Simulation summary

Ce₃Si₂S₈Cl (space group No. 15)
functional: HSE06
calculated bandgap energy: 3.76 eV
observed: band gap = 2.77 eV (monoclinic)

ordered RbTe₀.₅S₁.₅ (space group No. 14)
functional: r2SCAN+rVV10
minimum Te–S interatomic distance: 2.35 Å
minimum Rb–S interatomic distance: 3.27 Å